First-principles data

oxygen vacancy in amorphous tin–zinc oxide (Sn:Zn atomic ratio 1:2); DFT-r2SCAN (remark: a learned potential made the glass; not checked against measurements); site-to-site standard deviation of the minimum single-hop vacancy migration barrier, q = +2: 0.32 eV
interstitial H in non-crystalline In-Nb oxide of metal ratio In:Nb = 5:1; HSE06 (relaxed in HSE06) (remark: a learned potential made the glass; not checked against measurements; in r2SCAN it would probably ionise first at some sites); site-to-site standard deviation of the lowest H hopping barrier, metal-to-metal hops, q = -1: 0.37 eV
F_O in a-InGaZnO4 (cooling rate 270 K/ps); HISS (remark: a learned potential made the glass; not checked against measurements; a lower hop is often missed; one hop doesn't show how mobile it is); site-to-site σ of the lowest single-hop barrier, F moving in charge state +1: 0.65 eV
H interstitial in amorphous In-Ga-Mg-O (In:Ga:Mg = 1:1:1); DFT-HSE06 (remark: a learned potential made the glass; not checked against measurements; only 9 of 18 sites gave a value; a larger cell would probably lower r2SCAN's barrier at some sites); SD over sites of the lowest one-hop barrier from H on a metal to a hydroxyl, charge state -1: 0.57 eV
H_i in a-InGaSnZnO (In:Ga:Sn:Zn = 2:1:1:2); DD-PBE0 (remark: a learned potential made the glass; not checked against measurements); site-to-site spread (SD) of the lowest single-hop O–O proton transfer barrier, q = +1: 0.25 eV